{"compound": "hexagonal La2O3", "space_group": "P-3m1, #164", "system": "F interstitial defect (F_i)", "method": "hybrid DFT (HSE06)", "r_min(F–O), charge state q = -1 [Å]": 2.57}